Simulation summary

Mo(110), with half a layer of O in threefold hollows (2×1), surface Mo atom (bonded to O and 10 Mo, and to N of the adsorbate; 1.1 Å below the adsorbate-free surface's top heavy atom; one of 2 alike) beside reacted HfCp(NMe2)3 (split into C9H17HfN2 (on Mo and O) and C2H6N (on Mo)), coverage 0.89 per nm²; r2SCAN+rVV10 (remark: other products may be lower); bond length d(Mo-O) 2.05 Å; shortest Mo-Mo bond distance 2.59 Å; max. Mo-Mo bond distance 3.24 Å; molybdenum–nitrogen bond distance to the adsorbate 2.15 Å